Simulation summary

r2SCAN run on Ba5IrPtIn (Ima2, orthorhombic) finished: calculated Eg = 0.00 eV
r2SCAN run on TiNbNi6 (Pmm2, orthorhombic) finished: atomic volume = 11.7 Å³/atom
HSE06 run on MgO (Fm-3m) finished: net spin moment = 0.00 μB per atom
r²SCAN+rVV10 run on RbYThTiO6 (P4/nmm, tetragonal) finished: ΔHf = -3.58 eV per atom
r²SCAN+U run on Cu5GaGe5BO18 (P1, triclinic) finished: maximum atomic magnetic moment μ_max = 0.70 μB, spontaneous magnetization = 0.00 T, lowest energy among non-FM spin configurations, referenced to FM = -24 meV per magnetic atom
r2SCAN run on LuHf2TiRu2Ir2 (R-3m) finished: crystallographic density Dx = 14.37 g/cc, decomposition energy ΔEd (compound minus competing phases) = 76 meV atom⁻¹, cohesion energy = 6.94 eV per atom, DOS at EF = 0.74 per eV per atom
r2SCAN run on Ta2Nb3O12 (Pbcn) finished: ΔHf = -2.86 eV per atom
r2SCAN run on K12BiNb3O16 (R3m, rhombohedral) finished: bulk modulus K = 47 GPa